Crystal, Symmetry, System, Method, Strain along the (0001) plane normal [%]
Nb₄V₂Mo₃, No. 164, (0001)-plane biaxial strain: -2%, r²SCAN, 3.314